Calculated properties

DFT (PBEsol) run on BVO4 (I-4), +1.6% uniaxial strain along [110] finished: harmonic mean of the directional hole effective masses = 2.123 m_e, strain energy = -0.038 meV/atom, uniaxial stress (+ tensile, − compressive) = 0.490 GPa
DFT (PBEsol) run on Lu2YSc3O9 (P3m1, trigonal), biaxial ε∥ = +1.5%, (0001) plane finished: CBM effective mass = 1.44 m_e
revTPSS run on ScSbSeTe2, sheet, -2.4% biaxial strain in its plane (remark: doubtful) finished: VBM depth below vacuum = 5.6 eV
MS2 run on CoNiGeSi (P2_1, monoclinic), -1.5% biaxial strain in (100), no Poisson relaxation finished: DOS at the Fermi level = 0.447 states/eV per atom